Q: What does DFT-r2SCAN give for CoAl (Pm-3m, No. 221) ((100) biaxial tension, equal in-plane strains, zero out-of-plane normal stress) (remark: run without spin, though a magnetic state lies lower at the highest stress)?
A: The volume change (at 0.8% biaxial strain) is 1.1 %, the volume change (at 2% biaxial strain) is 2.7 % and the volume change (at 4% biaxial strain) is 5.6 %.

Q: What does DFT-r2SCAN give for an ordered alloy with Cu on 1 of 16 Ru sites in Ru (P63/mmc) (neutral Ru15Cu cell of symmetry P-6m2, in tension along [0001], other stresses relaxed) (remark: run without spin, though a magnetic state lies lower at the highest stress)?
A: The volume change (at 12.5% tensile strain) is 7.1 %, the volume change (at 15% tensile strain) is 8.5 % and the volume change (at 17.5% tensile strain) is 10.0 %.

Task: estimate the DFT-r2SCAN result for InAs (F-43m, No. 216) ((110) biaxial tension, equal in-plane strains, zero out-of-plane normal stress).
Answer: volume change (at 0.8% biaxial strain) 1.1 %, volume change (at 2% biaxial strain) 2.7 %, volume change (at 4% biaxial strain) 5.7 %, volume change (at 6% biaxial strain) 8.8 %, volume change (at 8% biaxial strain) 12.2 % and volume change (at 10% biaxial strain) 15.6 %